We ran HSE06 on the (010) surface of SrS2 in C2/c (9.0 Å film) and found that its calculated minimum direct energy gap is 2.579 eV. When Mg3BN3 in P4/mmm, #123 is calculated with r2SCAN, the calculated minimum direct energy gap is 0.870 eV. When a two-dimensional structure of Pt3SeS5 in Cm, #8 (2-layer stack) is calculated with N12-SX, the calculated minimum direct energy gap is 2.018 eV. We ran r2SCAN+D3(BJ)+SOC on a two-dimensional structure of ZnBi2F12 in P-1, #2 (2-layer stack) and found that its calculated minimum direct energy gap is 2.946 eV. We ran PBEsol on wolframite-type ScTaO4 and found that its calculated minimum direct energy gap is 4.139 eV. We ran HSEsol on the MgCdS2(100) surface in Pna21, #33 (3.5 Å thick) and found that its calculated minimum direct energy gap is 3.802 eV. We ran r2SCAN+D3(BJ)-ATM on Rb2CdFCl3 in Immm, #71 and found that its calculated minimum direct energy gap is 4.526 eV. When the (110) surface of Ba2Se3 in I41md (10.7 Å film) is calculated with HSE06, the calculated minimum direct energy gap is 2.057 eV. We ran HSE06 on the (010) surface of In3Al2PSb4 in Cm (6.6 Å film) and found that its calculated minimum direct energy gap is 1.080 eV. When the Cd2Zn3S2Se3(100) surface in Imm2, #44 (8.0 Å thick) is calculated with BEEF-vdW, the calculated minimum direct energy gap is 1.653 eV. When the BaMg2S3(010) surface in Immm, #71 (10.3 Å thick) is calculated with HSE06, the calculated minimum direct energy gap is 3.080 eV. In experiments on bulk AgBr (phase not stated), the smallest direct gap is 4.44 eV (4.2 K, exciton peak plus binding energy, optical absorption). We ran r2SCAN on the (110) surface of rock-salt AgBr in Fm-3m (14.0 Å film) and found that its calculated minimum direct energy gap is 1.341 eV. When a (100)-oriented film of InGaN2 (film thickness ca. 8 Å, Miller–Bravais indices {11-20} in the hexagonal parent, Al substitution at the outermost In positions) is calculated with LDA, the calculated minimum direct energy gap is 1.017 eV. We ran HISS+SOC on PtS2 in Fd-3m and found that its calculated minimum direct energy gap is 2.682 eV. When the CaAg2SnS4(100) surface in I-42m, #121 (15.3 Å thick) is calculated with HSE06, the calculated minimum direct energy gap is 2.374 eV. We ran mTASK on a two-dimensional structure of YHBrI in P63mc, #186 (2-layer stack) and found that its calculated minimum direct energy gap is 4.814 eV. When a two-dimensional structure of YTeBr in Pmmn, #59 (2-layer stack) is calculated with HSE03, the calculated minimum direct energy gap is 2.060 eV. We ran HISS on CuPdBiSe3 in P212121 and found that its calculated minimum direct energy gap is 1.347 eV. When a two-dimensional structure of Sb4STe5 in C2/m, #12 (2-layer stack) is calculated with rVV10, the calculated minimum direct energy gap is 0.407 eV. When a two-dimensional structure of HfSnPtSe6 in R3, #146 (2-layer stack) is calculated with SOGGA, the calculated minimum direct energy gap is 1.150 eV. We ran HSE06 on the Hg2SnSiAs4(100) surface in I-4, #82 (9.0 Å thick) and found that its calculated minimum direct energy gap is 1.129 eV. When the BaCu2Sb2Se6(010) surface in P-1, #2 (13.6 Å thick) is calculated with HSE06, the calculated minimum direct energy gap is 1.358 eV. When the In2AlAs3(10-10) surface in P63mc, #186 (10.9 Å thick) is calculated with LDA, the calculated minimum direct energy gap is 0.670 eV. Measurements on bulk Pb5S2I6 (C2/m) find an optical gap of 2.0 eV (approximate value, reflection spectra). When a two-dimensional structure of Pb5S2I6 in C2/m, #12 (2-layer stack) is calculated with HSE12s, the calculated minimum direct energy gap is 2.643 eV and the reciprocal of the direction-averaged inverse hole effective mass is 0.812 m_0.